Compound, Space group, Theory, Hyperbolic bandwidth [eV], Mean interband ε″ (800–2500 nm)
rhombohedral BiSn2Zn, R3m, r²SCAN+rVV10, 0.00, 72